With r²SCAN, we obtain for the (11-20) surface of K4BeP2 [R-3m] (11.0 Å film) an E_surf of 0.4 J m⁻².